Computed values

Ti3VO8 (Immm), ε_biax = +1.5% in the (100) plane, all other strains zero by DFT (r2SCAN) → mean NN distance 1.951 angstrom, smallest first-neighbour distance of oxygen 1.940 angstrom, longest center-to-vertex distance in the O coordination polyhedron 2.002 angstrom
SnSiO4 (P312), -1.5% biaxial strain in the (0001) plane by DFT (r2SCAN) (remark: doubtful: the cell's symmetry or starting geometry may have kept it from a lower structure) → mean NN distance 1.751 angstrom, smallest first-neighbour distance of silicon 1.600 angstrom, longest center-to-vertex distance in the Si coordination polyhedron 1.605 angstrom
tetradymite-type Sb2SeTe2 (R-3m), under +3.6% shear between [1-100] and [0001] by HSE06+D3 → mean NN distance 2.963 angstrom, smallest first-neighbour distance of selenium 2.988 angstrom, longest center-to-vertex distance in the Se coordination polyhedron 2.996 angstrom
ordered Hg0.25Zn0.75S0.75Te0.25 (R3m), lattice fixed to that of PbZn3S3Te by DFT (r2SCAN) → mean NN distance 2.491 angstrom, mean Hg-site bond distance (CN = 4) 2.800 angstrom
ZrSnPtS6 (P3m1), +1% biaxial strain in the (0001) plane, other dimensions held by HSE06+D3 → mean NN distance 2.502 angstrom, smallest first-neighbour distance of tin 2.555 angstrom, longest center-to-vertex distance in the Sn coordination polyhedron 2.556 angstrom
ordered FeCoPd2As1.5P0.5 (Fmm2), under +3.6% shear between [010] and [001] by DFT (r2SCAN) → mean NN distance 2.278 angstrom, smallest first-neighbour distance of phosphorus 2.175 angstrom, longest center-to-vertex distance in the P coordination polyhedron 2.315 angstrom
ScZn3AlO6 (R3m), ε_biax = -2.25% in the (11-20) plane, all other strains zero by hybrid DFT (HSE06) → mean NN distance 1.915 angstrom, smallest first-neighbour distance of oxygen 1.839 angstrom, longest center-to-vertex distance in the O coordination polyhedron 2.110 angstrom
CsNpAgS3 (Cmcm), ε_biax = +3.6% in the (001) plane, all other strains zero by DFT (PBEsol) → mean NN distance 2.692 angstrom, smallest first-neighbour distance of silver 2.447 angstrom, longest center-to-vertex distance in the Ag coordination polyhedron 2.545 angstrom
C11H15CuCl2N2O2 (P1), lattice fixed to that of C11H15AuCl2N2O2 by r2SCAN+D3(BJ) → mean NN distance 1.203 angstrom, mean Cu-site bond distance (CN = 4) 2.045 angstrom
Hf2Zr2Se7Te (Pm), +1.5% uniaxial strain along [100], other dimensions held by HSE06+D3 → mean NN distance 2.687 angstrom, smallest first-neighbour distance of hafnium 2.645 angstrom, longest center-to-vertex distance in the Hf coordination polyhedron 2.876 angstrom
hexagonal delafossite ScCuO2, under +2.4% shear between [1-100] and [11-20] by hybrid DFT (HSE06) → mean NN distance 1.905 angstrom, smallest first-neighbour distance of copper 1.837 angstrom, longest center-to-vertex distance in the Cu coordination polyhedron 1.837 angstrom
Ir4HgGa3 (P4/mmm), lattice fixed to that of Ir4ZnGa3 by DFT (r2SCAN) → mean NN distance 2.588 angstrom, mean Hg-site bond distance (CN = 8) 2.669 angstrom
ZrSi5N8 (F-43m), lattice fixed to that of GeSi5N8 by DFT (PBEsol) → mean NN distance 1.816 angstrom, mean Zr-site bond distance (CN = 4) 1.928 angstrom
Pb2CdBeS4 (P3m1), on the lattice of Pb2CdBeSe4 by hybrid DFT (HSE06) → mean NN distance 2.531 angstrom, average first-shell bond length around the S site 2.710 angstrom
MnCo2Pd9 (P4/mmm), lattice fixed to that of MnCo2Ni9 by DFT (PBEsol) → mean NN distance 2.454 angstrom, mean Pd-site bond distance (CN = 12) 2.463 angstrom
RbMg4Sb3 (P4/mmm), uniaxial ε_[001] = +1%, ε⊥ = 0 by hybrid DFT (HSE06) → mean NN distance 2.996 angstrom, smallest first-neighbour distance of antimony 2.820 angstrom, longest center-to-vertex distance in the Sb coordination polyhedron 2.986 angstrom
HfSnS4 (P2/m), on the lattice of SnPtS4 by r2SCAN+rVV10 → mean NN distance 2.533 angstrom, mean Hf-site bond distance (CN = 6) 2.534 angstrom
InAsS3Se (P1), lattice fixed to that of InPS3Se by hybrid DFT (HSE06) → mean NN distance 2.240 angstrom, mean As-site bond distance (CN = 4) 2.201 angstrom
NbWMoSe6 (Cm), -3% biaxial strain in the (010) plane, other dimensions held by r2SCAN+D3(BJ) → mean NN distance 2.516 angstrom, smallest first-neighbour distance of molybdenum 2.518 angstrom, longest center-to-vertex distance in the Mo coordination polyhedron 2.523 angstrom
Ni3Au3Sn2 (Pm), +1.6% biaxial strain in the (001) plane, other dimensions held by DFT (r2SCAN) → mean NN distance 2.648 angstrom, smallest first-neighbour distance of tin 2.587 angstrom, longest center-to-vertex distance in the Sn coordination polyhedron 3.249 angstrom
Sr2Zn3Al5 (P-4m2), ε_biax = +3% in the (110) plane, all other strains zero by DFT (r2SCAN) → mean NN distance 2.806 angstrom, smallest first-neighbour distance of aluminum 2.647 angstrom, longest center-to-vertex distance in the Al coordination polyhedron 2.730 angstrom
SrPbSn2O6 (I-42m), ε_biax = +3% in the (100) plane, all other strains zero by hybrid DFT (HSE06) → mean NN distance 2.204 angstrom, smallest first-neighbour distance of tin 2.073 angstrom, longest center-to-vertex distance in the Sn coordination polyhedron 2.121 angstrom
K2CeAg2S4 (C2/m), uniaxial ε_[001] = -4.5%, ε⊥ = 0 by DFT (r2SCAN) → mean NN distance 2.678 angstrom, smallest first-neighbour distance of cerium 2.758 angstrom, longest center-to-vertex distance in the Ce coordination polyhedron 2.767 angstrom
pseudobrookite-type MgTi2O5, under +1.8% shear between [010] and [100] by DFT (r2SCAN) → mean NN distance 1.890 angstrom, smallest first-neighbour distance of oxygen 1.811 angstrom, longest center-to-vertex distance in the O coordination polyhedron 2.195 angstrom
trigonal Se, under +0.75% shear between [0001] and [1-100] by HSE06+D3 → mean NN distance 2.349 angstrom, smallest first-neighbour distance of selenium 2.348 angstrom, longest center-to-vertex distance in the Se coordination polyhedron 2.349 angstrom
NbAu2Co (P4/mmm), lattice fixed to that of NbIr2Co by DFT (PBEsol) → mean NN distance 2.680 angstrom, mean Au-site bond distance (CN = 12) 2.686 angstrom
V2S5 (P21/m), uniaxial ε_[010] = +1%, ε⊥ = 0 by r2SCAN+D3(BJ) → mean NN distance 2.156 angstrom, smallest first-neighbour distance of vanadium 2.027 angstrom, longest center-to-vertex distance in the V coordination polyhedron 2.616 angstrom
Hg2NI (P63/mmc), lattice fixed to that of Hg2NBr by hybrid DFT (HSE06) → mean NN distance 2.388 angstrom, average first-shell bond length around the I site 3.489 angstrom
TaNb2Mo8 (C2/m), ε_biax = +2% in the (001) plane, all other strains zero by DFT (r2SCAN) → mean NN distance 2.740 angstrom, smallest first-neighbour distance of niobium 2.780 angstrom, longest center-to-vertex distance in the Nb coordination polyhedron 3.235 angstrom
Sr4PbSe5 (I4/mmm), lattice fixed to that of Sr4PbS5 by DFT (r2SCAN) → mean NN distance 3.011 angstrom, mean Se-site bond distance (CN = 6) 3.017 angstrom
MnFe3PtNi3 (Cm), under +3.6% shear between [010] and [001] by DFT (PBEsol) (remark: not the ground state) → mean NN distance 2.468 angstrom, smallest first-neighbour distance of iron 2.430 angstrom, longest center-to-vertex distance in the Fe coordination polyhedron 2.621 angstrom
ZrHg2Sb (I-4m2), ε_biax = -2.4% in the (001) plane, all other strains zero by DFT (r2SCAN) → mean NN distance 2.972 angstrom, smallest first-neighbour distance of antimony 2.972 angstrom, longest center-to-vertex distance in the Sb coordination polyhedron 3.204 angstrom